Calculated properties

| Formula | Symmetry | System | Method | Remark | Electronic contribution to the thermal conductivity (WF law, PBEsol, 300 K) [W/(m K)] | Lattice thermal conductivity κ_L [W/(m K)] | Isotopically pure lattice thermal conductivity [W/(m K)] | Phonon thermal conductivity κ_ph in grains of size 100 nm [W/(m K)] | Lattice contribution to the thermal diffusivity [mm²/s] | Volumetric heat capacity at constant volume [MJ/(m³ K)] | Specific-heat-weighted anharmonic phonon linewidth in percent of frequency |
|---|---|---|---|---|---|---|---|---|---|---|---|
| L10 MnIr | #123 | T/K = 300 | r²SCAN | metallic, and in good metals electrons carry most of the heat; the lattice part leaves out scattering by electrons, so may be too high | 78 | 17 | 17 | 11 | 6.1 | 2.86 | 0.77 |